[PBEsol] HfTiO4 (P21/m), N dopant on an O site (next to 1 Ti), 1 out of 32: M_tot per cell = 1 Bohr magnetons, maximum local spin moment = 0.476 Bohr magnetons
[PBE] Mg3CdZn2O6 (P3m1), neutral Zn-site vacancy (site 2 of 2), calculated in a cell of 36 atoms (remark: doubtful: the moment doesn't fit the electron count, so bands are partly filled on this k-mesh): M_tot per cell = 1.518 Bohr magnetons, maximum local spin moment = 0.285 Bohr magnetons
[LDA] Cd3S2Se (P3m1), Mn dopant on a Cd site (site 5 of 6), 1 out of 18 (remark: doubtful): M_tot per cell = 4.996 Bohr magnetons
[vdW-DF] anatase (TiO2), neutral O-site vacancy, calculated in a cell of 30 atoms (remark: doubtful: the moment doesn't fit the electron count, so bands are partly filled on this k-mesh): M_tot per cell = 0.581 Bohr magnetons, maximum local spin moment = 0.081 Bohr magnetons
[PBE] hexagonal GeO2, neutral Ge-site vacancy, calculated in a cell of 27 atoms: M_tot per cell = 4 Bohr magnetons, maximum local spin moment = 0.829 Bohr magnetons
[r2SCAN] GaAl3Sb2As2 (Amm2), neutral Sb interstitial, calculated in a cell of 32 atoms (remark: doubtful): M_tot per cell = 0.004 Bohr magnetons, maximum local spin moment = 0.002 Bohr magnetons
[PBE+D3(BJ)] alpha-BeBr2, Se dopant on a Br site, 1 out of 20: M_tot per cell = 1 Bohr magnetons, maximum local spin moment = 0.348 Bohr magnetons
[r2SCAN] chalcopyrite AgInS2 (I-42d), Pt dopant on an Ag site, 1 out of 8: M_tot per cell = 1.001 Bohr magnetons, maximum local spin moment = 0.526 Bohr magnetons